Q: What does DFT (r2SCAN) give for Sc₂TiPd₅ intermetallic (Pbam, no. 55)?
A: The ε_2^inter(0.5 eV) is 74, the ε_2^inter(0.75 eV) is 53, the ε_2^inter(1 eV) is 35, the ε_2^inter(1.25 eV) is 18, the ε_2^inter(1.5 eV) is 18 and the ε_2^inter(2 eV) is 17.

Q: What does DFT (r2SCAN) give for niobium gallium antimonide (NbGaSb) (P4/nmm, no. 129)?
A: The ε_2^inter(3 eV) is 17 and the ε_2^inter(5 eV) is 19.

Task: estimate the DFT (r2SCAN) result for C₂Nb₄SnTe (P6̄m2, no. 187).
Answer: ε_2^inter(3 eV) 12 and ε_2^inter(5 eV) 11

Q: What does DFT (r2SCAN) give for Sr2Ir3CuGe4 (P-4m2)?
A: The ε_2^inter(0.5 eV) is 91, the ε_2^inter(0.75 eV) is 65, the ε_2^inter(1 eV) is 41, the ε_2^inter(1.25 eV) is 27, the ε_2^inter(1.5 eV) is 22 and the ε_2^inter(2 eV) is 10.

Q: What does DFT (r2SCAN) give for BaNi₃Zn₂ intermetallic (P6/mmm, no. 191)?
A: The ε_2^inter(0.5 eV) is 36, the ε_2^inter(0.75 eV) is 29, the ε_2^inter(1 eV) is 34, the ε_2^inter(1.25 eV) is 32, the ε_2^inter(1.5 eV) is 22 and the ε_2^inter(2 eV) is 13.

Q: What does DFT (r2SCAN) give for Y4RhSeS2 (P2/m)?
A: The ε_2^inter(0.5 eV) is 45, the ε_2^inter(0.75 eV) is 25, the ε_2^inter(1 eV) is 13, the ε_2^inter(1.25 eV) is 7.6, the ε_2^inter(1.5 eV) is 5.0 and the ε_2^inter(2 eV) is 6.0.

Task: estimate the DFT (r2SCAN) result for MgHf (P4/nmm).
Answer: ε_2^inter(3 eV) 15 and ε_2^inter(5 eV) 4.9

Task: estimate the DFT (r2SCAN) result for Sr₂MgGa₃Al₄ intermetallic (P4̄m2, no. 115).
Answer: ε_2^inter(0.5 eV) 38, ε_2^inter(0.75 eV) 33, ε_2^inter(1 eV) 24, ε_2^inter(1.25 eV) 25, ε_2^inter(1.5 eV) 23 and ε_2^inter(2 eV) 32

Task: estimate the DFT (r2SCAN) result for zirconium sulfide (ZrS) (P6₃/mmc, no. 194).
Answer: ε_2^inter(3 eV) 8.6 and ε_2^inter(5 eV) 6.1

Task: estimate the DFT (r2SCAN) result for Hf₄N₂PSn (P6̄m2, no. 187).
Answer: ε_2^inter(0.5 eV) 56, ε_2^inter(0.75 eV) 39, ε_2^inter(1 eV) 27, ε_2^inter(1.25 eV) 26, ε_2^inter(1.5 eV) 24 and ε_2^inter(2 eV) 21

Q: What does DFT (r2SCAN) give for YRhAg₂ intermetallic (P4/mmm, no. 123)?
A: The ε_2^inter(0.5 eV) is 29, the ε_2^inter(0.75 eV) is 29, the ε_2^inter(1 eV) is 35, the ε_2^inter(1.25 eV) is 34, the ε_2^inter(1.5 eV) is 32 and the ε_2^inter(2 eV) is 26.

Q: What does DFT (r2SCAN) give for MoRhPd₂ intermetallic (R3m, no. 160)?
A: The ε_2^inter(3 eV) is 18 and the ε_2^inter(5 eV) is 7.0.

Task: estimate the DFT (r2SCAN) result for strontium rhodium nitride (Sr₂RhN₂) (I4/mmm, no. 139).
Answer: ε_2^inter(3 eV) 9.8 and ε_2^inter(5 eV) 4.2

Q: What does DFT (r2SCAN) give for Sc₂InAl₅ intermetallic (Amm2, no. 38)?
A: The ε_2^inter(0.5 eV) is 40, the ε_2^inter(0.75 eV) is 51, the ε_2^inter(1 eV) is 37, the ε_2^inter(1.25 eV) is 34, the ε_2^inter(1.5 eV) is 33 and the ε_2^inter(2 eV) is 27.

Task: estimate the DFT (r2SCAN) result for Mo5Si3 (P63/mcm).
Answer: ε_2^inter(0.5 eV) 119, ε_2^inter(0.75 eV) 68, ε_2^inter(1 eV) 42, ε_2^inter(1.25 eV) 30, ε_2^inter(1.5 eV) 21 and ε_2^inter(2 eV) 21

Q: What does DFT (r2SCAN) give for NiRh₂Zn intermetallic (I4̄m2, no. 119)?
A: The ε_2^inter(0.5 eV) is 115, the ε_2^inter(0.75 eV) is 78, the ε_2^inter(1 eV) is 63, the ε_2^inter(1.25 eV) is 46, the ε_2^inter(1.5 eV) is 49 and the ε_2^inter(2 eV) is 37.